Computed values

MS2 predicts that Cs-I (remark: from a calculation that gave no moduli) has an elastic constant C11 of 2.2 GPa, an elastic constant C12 of 1.8 GPa, an elastic constant C13 of 1.8 GPa and an elastic constant C33 of 2.2 GPa. When it is measured, the C11 is 2.47 GPa (bcc) and the C12 is 2.06 GPa (cubic, single crystal, 78 K).